compound  system  method  result
the transition state of the gas-phase ligand exchange HfCl4 + BBr3 → HfBrCl3 + BBr2Cl  singlet path, step 2 of 2  ωB97X-D3(BJ)  Hf–Cl separation for the bond that undergoes scission in the reaction 3.70 angstrom; Mayer bond order of the Hf–Cl bond broken in the reaction 0.06; B–Br separation for the bond that undergoes scission in the reaction 2.12 angstrom; Mayer bond order of the B–Br bond broken in the reaction 0.80; Hf–Br distance (bond formed in the reaction) 2.68 angstrom; MBO of the Hf–Br bond that forms in the reaction 0.63
the gas-phase protolysis HfCl4 + CH3C(O)OH → Hf(CH3C(O)O)Cl3 + HCl  -  ωB97X-D3(BJ)  Hf–Cl interatomic distance for the bond that reacts in the first reactant 2.31 angstrom; Mayer bond order (MBO) of the reactive Hf–Cl bond in the first reactant 1.17; Hirshfeld charge of Hf in the first reactant 0.66 e; separation between the H and O atoms of the second reactant's reacting bond 0.97 angstrom; Mayer's bond order for the reacting hydrogen-oxygen bond in the second-listed reactant 0.95
gas-phase reaction Hf(CH3)2Cp2 + SiCl(OSiH3)3 → Hf(CH3)2CpCl + Si(OSiH3)3(cyclo[CHCHCHCHCH])  second reactant: a molecular model of a chloride; surface modeled: silica  ωB97X-D3(BJ)  Hf–Cl internuclear separation for the new bond in the first-listed product 2.37 angstrom; MBO(Hf–Cl) for the new bond in the first product 1.05; Hirshfeld charge of Hf in the first product 0.62 e; new Si–C bond length in the second product 1.87 angstrom; Si–C Mayer bond order in the second product (new bond) 0.98; net charge on the second product's reaction-site silicon from Hirshfeld population analysis 0.56 e
gas-phase ligand exchange Hf(N(CH3)2)4 + Al(CH3)2Cl → Hf(N(CH3)2)3Cl + Al(N(CH3)2)(CH3)2  -  ωB97X-D3(BJ)  Hf–Cl internuclear separation for the new bond in the first-listed product 2.41 angstrom; MBO(Hf–Cl) for the new bond in the first product 1.01; Hirshfeld charge of Hf in the first product 0.65 e; new Al–N bond length in the second product 1.78 angstrom; Al–N Mayer bond order in the second product (new bond) 1.14; Hirshfeld charge at the Al center of the second product 0.57 e